Simulation summary

wurtzite Al0.75Sc0.25N with Ca on 2.08% of the cation sites and Hf on 2.08% of the cation sites (stress-free, one quasi-random Al34Sc12HfCaN48 cell, uniform polarization reversal through the layered hexagonal structure) was studied in r2SCAN+rVV10 (remark: this method missed its lab check; real films switch at far lower fields), where its intrinsic E_c from the steepest slope of the path (forward) equals 16.9 MV/cm and its ideal coercive field from the steepest point of the switching energy profile, backward equals 15.7 MV/cm.

Pca2₁ ZrO₂ with Lu on 12.5% and Nb on 12.5% of the cation sites (zero stress, single Zr₂₄Lu₄Nb₄O₆₄ SQS, homogeneous polarization switching via the tetragonal phase) was studied in r²SCAN (remark: the same calculation in r2SCAN+rVV10 missed its lab check; real films switch at far lower fields), where its intrinsic E_c from the steepest slope of the path (forward) equals 7.1 MV/cm and its ideal coercive field from the steepest point of the switching energy profile, backward equals 8.5 MV/cm.

Within LDA, wurtzite-phase Zn₀.₆₇Mg₀.₃₃O with an uncompensated oxygen vacancy concentration of 6.25% of O sites (no applied stress, one quasirandom Zn₃₂Mg₁₆O₄₅ supercell, single-domain homogeneous reversal by way of the h-BN-type structure) (remark: the same calculation in r2SCAN+rVV10 missed its lab check; real films switch at far lower fields) is found to have an intrinsic E_c from the steepest slope of the path (forward) of 12.2 MV/cm and an ideal coercive field from the steepest point of the switching energy profile, backward of 12.4 MV/cm.

Within r²SCAN, wurtzite-type Al₀.₇₅Sc₀.₂₅N containing Ti at 12.5% of cation sites and charge-balancing cation vacancies at 4.17% of cation sites (no applied stress, one quasirandom Al₂₈Sc₁₂Ti₆N₄₈ supercell, single-domain homogeneous reversal by way of the h-BN-type structure) (remark: the same calculation in r2SCAN+rVV10 missed its lab check; real films switch at far lower fields) is found to have an intrinsic E_c from the steepest slope of the path (forward) of 6.5 MV/cm and an ideal coercive field from the steepest point of the switching energy profile, backward of 8.8 MV/cm.

Within r2SCAN+rVV10, wurtzite-structure AlN with 8.33% of its cation sites occupied by La (uniform switching path through layered-hexagonal, (0001) film, ε_biax = -2%, one quasirandom Al₄₄La₄N₄₈ cell) (remark: this method missed its lab check; real films switch at far lower fields) is found to have an intrinsic E_c from the steepest slope of the path (forward) of 51.5 MV/cm and an ideal coercive field from the steepest point of the switching energy profile, backward of 49.0 MV/cm.

Within r2SCAN+rVV10, magnesium- and hafnium-codoped wurtzite Al₀.₆₇Sc₀.₃₃N, with 2.08% and 2.08% of cation sites occupied, respectively (no applied stress, one quasirandom Al₃₀Sc₁₆HfMgN₄₈ supercell, single-domain homogeneous reversal by way of the h-BN-type structure) (remark: this method missed its lab check; real films switch at far lower fields) is found to have an intrinsic E_c from the steepest slope of the path (forward) of 11.0 MV/cm and an ideal coercive field from the steepest point of the switching energy profile, backward of 10.3 MV/cm.

Within r2SCAN+rVV10, wurtzite-structure AlN with 8.33% of its cation sites occupied by B (no applied stress, one quasirandom Al₄₄B₄N₄₈ supercell, single-domain homogeneous reversal by way of the h-BN-type structure) (remark: this method missed its lab check; real films switch at far lower fields) is found to have an intrinsic E_c from the steepest slope of the path (forward) of 33.1 MV/cm and an ideal coercive field from the steepest point of the switching energy profile, backward of 33.0 MV/cm.

Within r²SCAN, the polar Pca2₁ phase of ZrO₂ with 6.25 cat.% Y and F on 3.12% of anion sites (stress-free cell, one SQS of composition Zr₃₀Y₂O₆₂F₂, uniform +P to -P reversal, polar ↔ spacer layers) (remark: the same calculation in r2SCAN+rVV10 missed its lab check; real films switch at far lower fields) is found to have an intrinsic E_c from the steepest slope of the path (forward) of 9.8 MV/cm and an ideal coercive field from the steepest point of the switching energy profile, backward of 5.9 MV/cm.

Within LDA, the polar Pca2₁ phase of Hf₀.₅Zr₀.₅O₂ with 6.25 cat.% Nb and N on 3.12% of anion sites (unstressed, one Hf₁₅Zr₁₅Nb₂O₆₂N₂ SQS, uniform polarization inversion, SA-type oxygen displacement across the cation planes, Pbcm structure on the path) (remark: the same calculation in r2SCAN+rVV10 missed its lab check; real films switch at far lower fields) is found to have an intrinsic E_c from the steepest slope of the path (forward) of 16.4 MV/cm and an ideal coercive field from the steepest point of the switching energy profile, backward of 16.3 MV/cm.

Within LDA, polar orthorhombic (Pca21) HfO2 with Mg on 3.12% of the cation sites and compensating vacancies on 1.56% of the O sites (stress-free, one quasi-random Hf31MgO63 cell, uniform polarization reversal through the tetragonal structure) (remark: the same calculation in r2SCAN+rVV10 missed its lab check; real films switch at far lower fields) is found to have an intrinsic E_c from the steepest slope of the path (forward) of 15.4 MV/cm and an ideal coercive field from the steepest point of the switching energy profile, backward of 13.8 MV/cm.

Within LDA, wurtzite-structure GaN with an overall cation-site Sc fraction of 50% and the dopants placed only in every other basal plane (stress-free Ga₂₄Sc₂₄N₄₈ supercell, coherent polarization reversal via the layered hexagonal structure) (remark: the same calculation in r2SCAN+rVV10 missed its lab check; real films switch at far lower fields) is found to have an intrinsic E_c from the steepest slope of the path (forward) of 11.9 MV/cm and an ideal coercive field from the steepest point of the switching energy profile, backward of 11.9 MV/cm.

polar orthorhombic HfO₂ whose cation sites are 12.5% Al and 6.25% Ti, with 3.12% of the O sites vacant to compensate (zero stress, single Hf₂₆Al₄Ti₂O₆₂ SQS, homogeneous polarization switching via the tetragonal phase) was studied in r2SCAN+rVV10 (remark: this method missed its lab check; the polar phase is strongly distorted; includes an atom's hop to another site; the tetragonal structure is distorted; real films switch at far lower fields), where its intrinsic E_c from the steepest slope of the path (forward) equals 20.0 MV/cm and its ideal coercive field from the steepest point of the switching energy profile, backward equals 13.7 MV/cm.